{"formula": "triclinic Rh6AlAg24GdF48", "sg": "P1, No. 1", "xc": "r2SCAN", "bulk modulus [GPa]": 63}
{"formula": "tetragonal Al2CuAgTe4", "sg": "I-4, No. 82", "xc": "r2SCAN", "density [g/cm3]": 5.27, "signed distance to the hull of all other phases (positive above) [meV per atom]": 7, "crystal binding energy relative to isolated atoms [eV atom⁻¹]": 3.30}